First-principles data

With DD-PBE0 on HSE06 geometries, we obtain for the complex formed by an interstitial H atom and a W atom occupying a Hf lattice site in baddeleyite-type hafnium(IV) oxide (charge 0, spin 1/2, about C1 symmetry, nucleus: H with 1 W at 1.64 Å, part of the defect, 1.64 Å from the atom with the most spin) a ¹H isotropic hyperfine coupling constant of -54.0 MHz, a ¹H anisotropic hyperfine constant b (A∥ = a + 2b) of 10.6 MHz and a local spin population from Voronoi analysis of -0.002 electrons.
With DD-PBE0 on HSE06 geometries, we obtain for Ga on Mg's site next to interstitial H in MgO [Fm-3m] (charge -1, spin 1/2, about C3v symmetry, nucleus: H with 1 Ga at 1.61 Å and 3 Mg at 1.84 Å, part of the defect, 1.61 Å from the atom with the most spin) (remark: this charge is never the stable one) a ¹H isotropic hyperfine coupling constant of 192 MHz, a ¹H anisotropic hyperfine constant b (A∥ = a + 2b) of 1.47 MHz and a local spin population from Voronoi analysis of 0.095 electrons.